{"formula": "AlInTi4", "sg": "P-6m2", "xc": "MACE-MPA-0 (machine-learned potential)", "bulk modulus B [GPa]": 125}
{"formula": "BaMgSc", "sg": "Imma", "xc": "DFT (PBEsol)", "electron-phonon resistivity at 300 K [micro-ohm cm]": 128.0}